First-principles data

Formula & Case & Theory & Remark & Isotropic hyperfine parameter a for In-115 [MHz] & ¹¹⁵In hyperfine coupling tensor principal component (smallest in magnitude) [MHz] & A$_{mid}$(¹¹⁵In) (hyperfine principal value of intermediate magnitude) [MHz] & Largest-magnitude principal value of the ¹¹⁵In hyperfine tensor [MHz] \\
\hline
low-density amorphous structure of InGaZnO$_4$ at 5.53 grams per cubic centimetre & In atom (neighbours O at 2.05, 2.06, 2.19, 2.26, 2.30 and 2.52 Å; nearest metal In at 3.10 Å; 4.59 Å from the defect) at an O vacancy (charge +1; the missing O was bonded to 2 In and 1 Ga; nearest metals In at 1.9 Å, In at 2.2 Å, Ga at 2.9 Å, Ga at 3.2 Å and Zn at 3.2 Å) & HSE06 on r²SCAN geometries & not checked against measurements; a learned potential made the glass; this method's Ga and In couplings were 30 to 70% too small in two measured radicals; the isotropic part lacks core polarization; this form is never the stable one in HSE06 & 27.3 & 26.8 & 27.1 & 27.9 \\